clean Pt(111) surface, band of the Mo-O stretch of O bonded to Mo (one mode per cell) at the reacting site after the step MoO2Cl2 → MoO2Cl* + Cl*, cell covering 1.1 square nanometres / rev-vdW-DF2 (remark: not checked against measurements; the product may have lower forms) / absolute IR intensity A per cell (E-field perpendicular to the surface): 19 km/mol
α-Al2O3 [R-3c, no. 167], Ga_Al–Cu_i pair, charge +2, spin 1/2, about C1 symmetry, nucleus: Al with 6 O at 1.81 to 2.00 Å and 1 Cu at 2.24 Å, 2.24 Å from the atom with the most spin / HSE06 (remark: the isotropic part lacks core polarization) / smallest-magnitude principal value of the ²⁷Al hyperfine tensor: -4.27 MHz / intermediate-magnitude principal value of the ²⁷Al hyperfine tensor: -6.73 MHz / largest-magnitude principal component of A(²⁷Al): -7.32 MHz
WOClI3 + HI → WOI4 + HCl (gas-phase protonolysis) / PBE0-D3(BJ)//ωB97X-D3(BJ) (remark: the same calculation in ωB97M-V missed its lab check on activation energies) / enthalpy barrier at 298 K with respect to the free reactants on the singlet potential energy surface: 29.8 kJ/mol
added Mn atom in a-HfSiO4, in charge state +3, EF = (E_VBM + E_CBM)/2, averaged over the most favourable site per cell / r2SCAN+rVV10 on r2SCAN geometries (remark: not checked against measurements; a learned potential made the glass) / solution energy relative to bulk Mn: 0.58 eV / solution energy relative to a free Mn atom: -2.88 eV
a bilayer of MoSSe (S-Mo-Se from the bottom) on MoSSe (Se-Mo-S from the bottom) in AbA BcB stacking, under a vertical pressure of 1 GPa, sites lettered from the bottom, anions in capitals / HSE06-D3(BJ) on r2SCAN+rVV10 geometries (remark: not checked against measurements) / electrostatic potential jump from the vacuum below to the vacuum above: -76.3 mV
the reaction Ru(dmbd)(CO)3(g) + 17/3 O3(g) → Ru(s) + 6 CO2(g) + 3 CO(g) + 5 H2O(g), dmbd: 2,3-dimethylbutadiene / rev-vdW-DF2 (remark: this method missed its lab check, putting depositions too far uphill) / reaction energy without zero-point or thermal corrections: -39.72 eV / free energy change of the reaction at 200 °C, 1 bar of each gas: -44.56 eV / free energy change of the reaction at 300 °C, 1 bar of each gas: -45.57 eV / free energy change of the reaction at 400 °C, 1 bar of each gas: -46.58 eV
the reaction Ni(tmeda)Cl* + AlH(CH3)2Cl* → Ni(tmeda)(CH3)Cl* + AlH(CH3)Cl* on Al-terminated Ni2Al3(10-11), tmeda: tetramethylethylenediamine / harmonic transition-state theory on r2SCAN+rVV10//rev-vdW-DF2 (remark: the same calculation in rev-vdW-DF2 missed its lab check on barriers; a bond is so stretched that an adsorbate may be little more than its pieces; the barrier may be far too high, as the path may not begin at the reactant's lowest pose) / base-10 logarithm of the per-site reverse rate constant in s⁻¹ at 300 °C and unit coverages: -1.1
GaF3(01-12) + 1 GaF3 unit, reaction Ga* + 3 F* + 2 NH3(g) → GaF3(NH3)2(g) at the added Ga atom (originally bonded to 6 F), simulation cell with a 2.01 nm² cross-section parallel to the surface / rev-vdW-DF2//r2SCAN+rVV10 (remark: not checked against measurements) / overall reaction energy, normalised to the number of atoms removed: -0.26 eV